First-principles data

Formula & Case & Method & Remark & Result \\
\hline
H$_{2}$O at the mono-H-terminated Si(111) surface, one H per topmost Si & not dissociated, surface concentration 0.87E14 cm-2 & rev-vdW-DF2//r2SCAN+rVV10 & not checked against measurements & E$_{ad}$ (negative values indicate attraction to the surface) -0.11 eV \\
amorphous HfO$_{2}$ with 6.7 OH/nm² & reaction [I]* + HfCp(NMe2)3 → NMe2* + [I]Hf(C5H5)(NMe2)2 (HfCp(NMe2)3 = (cyclopentadienyl)tris(dimethylamido)hafnium) at a full inhibitor layer of iodoethane (bound by EtI → C2H5* + I*; 1.7 per nm²), 1.19 nm² supercell & rev-vdW-DF2//r2SCAN+rVV10 & not checked against measurements; one patch of a glass that a learned potential made & E(adsorbed products) − E(separated reactants) -0.79 eV \\
gaseous BCl3(PMe3) & name: trichloro(trimethylphosphine)boron & r2SCAN-D4//ωB97X-D3(BJ) & not checked against measurements & vertical ionization energy 9.20 eV; AIE (cation is a loosely bound fragment complex) 8.57 eV \\
In-Ga-Zn oxide (amorphous, 3:2:1 metal atomic ratio) & O atom (bonded to 2 In and 1 Zn; 3.25 Å from the defect) at an O vacancy (charge 0; the missing O was bonded to 2 In and 2 Ga; nearest metals In at 2.1 Å, In at 2.1 Å, Ga at 2.1 Å, Ga at 2.4 Å and In at 3.5 Å) & LAK on r2SCAN geometries & such values missed their lab check; a learned potential made the glass & oxygen-17 quadrupolar coupling C_Q 3.90 MHz \\
[TiO(HPO$_{4}$)(H$_{2}$O)$_{4}$]⁰(aq) & distorted octahedral, singlet, ligand bound by 1 phosphoryl O, protonated at phosphoryl O; ligand, in any protonation state: phosphate & ωB97M-V/SMD//B3LYP-D4 with no outer waters & - & highest occupied orbital eigenvalue ε$_{H}$ -10.269 eV; E(LUMO) (may correspond to a diffuse state) 0.447 eV; implicit solvation energy -329.8 kJ/mol; electric dipole moment 26.60 D \\
the reaction cyclo[CH(SiCl3)CHCHCHCH]* → cyclo[CH(SiCl2)CHCHCHCH]* + Cl* on Si-terminated IrSi(011) (axes b < a < c) & - & rev-vdW-DF2 & not checked against measurements & ΔE$_{r}$ (each adsorbed species calculated separately) -1.70 eV \\
isolated neutral F–Te atom pair & pair potential normalized to the Coulomb repulsion of the bare nuclei, lowest electronic state obtained & scalar-relativistic r2SCAN & not checked against measurements & interatomic screening function at 0.2 Å separation 0.254; interatomic screening function at 0.25 Å separation 0.195; interatomic screening function at 0.3 Å separation 0.154; interatomic screening function at 0.35 Å separation 0.126; interatomic screening function at 0.4 Å separation 0.103; interatomic screening function at 0.45 Å separation 0.0841 \\
second transition state in the aqueous cleavage of the Si-O bond of Si(OH)-O at a corner of the prism Si6O9, on the edge between its two triangles, whose other corners bear H (a cluster model of SiO2) by water & 3 further explicit waters, in pure water, associative path; at this point: 2 H transfers & ωB97M-V/SMD//B3LYP-D4 & - & Wiberg bond index of the Si–O bond to the leaving group 0.62; IAO partial charge of the central Si 1.87 e; leaving-oxygen IAO charge -1.01 e \\
amorphous In-Ga-Zn oxide (In:Ga:Zn = 10:1:1) & In atom (neighbours O at 2.08, 2.11, 2.21 and 2.39 Å; H at 1.80 Å; nearest metal Ga at 3.29 Å; 1.8 Å from the defect) at interstitial H (charge -1; as H on metal; nearest metals In at 1.8 Å, In at 2.7 Å, In at 2.7 Å, In at 3.1 Å and In at 3.1 Å) & r2SCAN ΔSCF & not checked against measurements; a learned potential made the glass; usually not the lowest form at this charge; without the cell's charged background, about 0.2 eV higher per unit of positive charge & indium 3d core-level binding energy minus its mean value in the film without defects -0.05 eV \\
wurtzite GaN with Zn on 4.17% of the cation sites and Ta on 2.08% of the cation sites & stress-free, one quasi-random Ga45Zn2TaN48 cell, uniform polarization reversal through the layered hexagonal structure & DFT-LDA & the same calculation in r2SCAN+rVV10 missed its lab check; real films switch at far lower fields & ideal coercive field from the steepest point of the switching energy profile, forward 36.9 MV/cm; intrinsic coercive field from the maximum slope of the switching path, backward 37.0 MV/cm \\
amorphous SiO$_{2}$ with 4.1 OH/nm² & reaction O-H* + MoO2Cl2 → O-MoO2Cl* + HCl at a full inhibitor layer of butyl(dimethylamino)dimethylsilane (bound by SiMe2(nBu)(NMe2) + H* → SiC6H15* + C2H7N; 2.1 per nm²), less one molecule per cell,, 1.45 nm² periodic slab, gas held at 10 Pa & transition-state theory on optB88-vdW//r2SCAN+rVV10 & not checked against measurements; one patch of a glass that a learned potential made; the slab has a lower form; with estimated vibrations & Arrhenius activation energy of the reaction from the adsorbed state at 400 °C 0.61 eV; log10(k/s⁻¹) from the adsorbed state at 400 °C 7.3; lg(k$_{rev}$/s⁻¹), T = 400 °C 8.9; activation energy from the local Arrhenius slope for gaseous product desorption at 400 °C 0.41 eV; lg(k$_{des}$/s⁻¹) for gaseous product desorption, T = 400 °C 12.5; log10 of the fraction of impinging molecules that react at 400 °C -4.7 \\
individual Au adatom on Cu(111) at +1.5% (tensile) in-plane biaxial strain & - & transition-state theory on PBEsol with r2SCAN+rVV10's prefactor & not checked against measurements; only a scale, as the barrier is under 3 kT & adatom hop rate per path along the easy diffusion direction at 25 °C 7.9e+10 s⁻¹; adatom hop rate per path along the easy diffusion direction at 100 °C 1.4e+11 s⁻¹; adatom hop rate per path along the easy diffusion direction at 250 °C 2.6e+11 s⁻¹; adatom hop rate per path along the easy diffusion direction at 400 °C 3.6e+11 s⁻¹ \\